DFT results

At the RPBE//rev-vdW-DF2 level, the SiH$_{2}$I$_{2}$* → SiHI$_{2}$* + H* step on Si-terminated t-WSi$_{2}$(112) at a N(CH$_{3}$)$_{2}$ precoverage of 4.0 nm⁻² (in-plane cell area 1.24 nm²) (remark: not checked against measurements) shows a reaction energy (each species adsorbed separately) of 0.82 eV. According to RPBE//rev-vdW-DF2, the loss of one H atom from adsorbed HCOOH to the Mo(321) surface, leaving HCOO* and H*, at a C$_{6}$H$_{6}$ precoverage of 1.2 per nm² (in-plane cell area 1.67 nm²) (remark: not checked against measurements) has a reaction energy (each species adsorbed separately) of -1.38 eV. According to RPBE//rev-vdW-DF2, the reaction Si3H8* → SiH3SiHSiH3* + H* on Si-terminated Mo3Si(110) precovered with 7.4 Br per nm² (1.35 nm² cell) (remark: not checked against measurements; it may split as it lands; the layer rearranges into a higher form than its reference, and a lower one may exist) has a reaction energy (each species adsorbed separately) of 1.91 eV. According to rev-vdW-DF2 on r2SCAN+rVV10 geometries, the reaction Si-H + HCl → Si-Cl + H2 of one molecule with one Si-H bond in amorphous SiCN:H with a hydrogen content of 21 at.% (simulation cell Si$_{46}$N$_{32}$C$_{26}$H$_{28}$) (search over bonds of this kind, lowest result) (remark: the same calculation in r2SCAN+rVV10 missed its lab check on reaction energies; the glass is a bond-switching model; this glass's gap and easiest reactions may be those of defects) has a reaction energy (from the free gas and the empty glass, with the by-product removed to the gas, negative if favourable) of -1.15 eV. According to rev-vdW-DF2, the elementary step CH$_{3}$NH* → CH$_{2}$NH* + H* on the Al/Cu-terminated η2-CuAl(001) surface, with cell axes ordered b < c < a (remark: not checked against measurements) has a reaction energy (each species adsorbed separately) of 0.34 eV. At the RPBE//rev-vdW-DF2 level, H loss from Si$_{3}$H$_{8}$* to give SiH$_{3}$SiHSiH$_{3}$* and H* on the Si-terminated (10-12) facet of NbSi$_{2}$ already carrying 5.2 I adatoms per nm² (in-plane cell area 1.53 nm²) (remark: not checked against measurements; an adsorbed state may be short-lived; the surface itself rearranges; the layer rearranges into a higher form than its reference, and a lower one may exist) shows a reaction energy (each species adsorbed separately) of -0.16 eV. According to optB88-vdW//rev-vdW-DF2, the reaction Ru(CH3C(CH2)CC(CH2)CH3)(dmpd)* → Ru(dmpd)* + CH3C(CH2)CC(CH2)CH3* on Ru(10-11) (dmpd: 2,4-dimethylpentadienyl) (remark: this method puts whole depositions too far uphill; close to its periodic image, so may depend on the cell's size) has a reaction energy (each species adsorbed separately) of -0.73 eV. According to rev-vdW-DF2//r2SCAN+rVV10, the reaction AsH3(g) → AsH2* + H* (dissociative adsorption) at two atoms of one trimer (bare As and bare As) on (111)B-oriented InAs with a clean 2×2 surface (A = 1.92 nm² per surface cell) (remark: not checked against measurements; other bonds change too) has a reaction energy (from the separated reactants to the product) of 1.07 eV. According to r2SCAN+rVV10//rev-vdW-DF2, SiH$_{2}$Cl$_{2}$* → SiH$_{2}$Cl* + Cl* on CoSi$_{2}$(111), Si-terminated, 1.3 iPr-amd nm⁻² precoverage (1.49 nm² cell, iPr-amd: N,N'-diisopropylacetamidinate) (remark: not checked against measurements) has a reaction energy (each species adsorbed separately) of -1.17 eV. According to RPBE//rev-vdW-DF2, the reaction Al(N(CH3)2)3I* → Al(N(CH3)2)2I* + N(CH3)2* on Al/Cu-terminated θ-CuAl2(101) (remark: this method puts whole depositions too far uphill) has a reaction energy (each species adsorbed separately) of -0.81 eV. At the optB88-vdW//rev-vdW-DF2 level, Cl loss from SiH$_{2}$Cl$_{2}$* to give SiH$_{2}$Cl* and Cl* on the Si-terminated (10-12) facet of TaSi$_{2}$ already carrying 7.9 Br adatoms per nm² (in-plane cell area 1.53 nm²) (remark: not checked against measurements; the surface itself rearranges; an adsorbed state may be short-lived; it may split as it lands; the layer rearranges into a lower form than its reference; the layer rearranges into a higher form than its reference, and a lower one may exist; the layer has a lower arrangement that the search missed; may include a further rebuilding of the surface) shows a reaction energy (each species adsorbed separately) of 0.82 eV. According to HSE06-D3(BJ)//r2SCAN+rVV10, the etch step (*N)2(*NH)Si(OH) + HCl(g) → (*N)2(*NH)SiCl + H2O(g) (HCl replacing OH) on (0001) face of beta-Si$_{3}$N$_{4}$ carrying 6.0 NH$_{2}$ and 6.0 NH groups per square nanometer (simulation cell of 1.50 nm²) (remark: not checked against measurements) has a reaction energy (from the separated reactants to the separated products) of 0.21 eV, a reaction energy (from the separated reactants to the adsorbed products, before desorption) of -0.23 eV and a desorption energy of the gaseous product of 0.44 eV. At the RPBE//rev-vdW-DF2 level, the dissociation step N$_{2}$H$_{4}$(ad) → 2 NH$_{2}$(ad) on Rh(211) initially covered with 1.7 × 10¹⁴ acac per cm² (1.78 nm² cell, acac: acetylacetonate) (remark: not checked against measurements) shows a reaction energy (each species adsorbed separately) of -2.07 eV. At the RPBE//r2SCAN+rVV10 level, the etch step (*Si)2(*SiH)SiH + H2O2(g) → (*Si)(*SiH)SiH(OH) + *Si(OH) (H2O2 breaking the Si-Si back bond; biaxially strained by -2%) on Si(100)-(2×1), with one H on each dimer atom (1.14 nm² cell) (remark: not checked against measurements) shows a reaction energy (from the separated reactants to the product) of -3.01 eV. At the r2SCAN+rVV10//rev-vdW-DF2 level, *ZrF$_{4}$ + *H → *ZrF$_{3}$ + *HF on ZrAl$_{3}$(110) (D0₂₃, Al-terminated) (remark: this method puts whole depositions too far uphill) shows a reaction energy (each species adsorbed separately) of 2.78 eV. At the optB88-vdW//rev-vdW-DF2 level, CHNH$_{2}$* dissociation to CNH$_{2}$* + H* on the RuAl(110) surface exposing both Al and Ru (remark: not checked against measurements) shows a reaction energy (each species adsorbed separately) of -0.67 eV.